First-principles data

* CuSc3O6 (space group P-1): DFT (r2SCAN) atomic volume 10.8 Å^3/atom
* YZrIrO6 (space group I4mm, No. 107): DFT (r2SCAN) atomic volume 11.0 Å^3/atom
* Ru3As2 (space group P6_3/mmc, No. 194): r²SCAN+rVV10 atomic volume 14.5 Å^3/atom
* CuInZrTe4 (space group P3m1): r²SCAN+rVV10 atomic volume 30.5 Å^3/atom